Computed values

At the DFT-r2SCAN level, YAg3F7 (Cm) shows an electrons per atom (filled shells, Ag 4d) of 9.7, a band centre from the Fermi level (filled shells, Ag 4d) of -1.65 eV, an electrons per atom (filled shells, Y 4d) of 1.0, a band centre from the Fermi level (filled shells, Y 4d) of -4.58 eV, an electrons per atom (filled shells, F 2p) of 5.6 and a band centre from the Fermi level (filled shells, F 2p) of -3.93 eV.

At the DFT-r2SCAN level, Ba4CaInAl5 (P-6m2) shows a mean Bader basin volume (Ba) of 30.4 Å³, a mean Bader basin volume (Ca) of 19.1 Å³, a mean Bader basin volume (In) of 62.8 Å³ and a mean Bader basin volume (Al) of 28.2 Å³.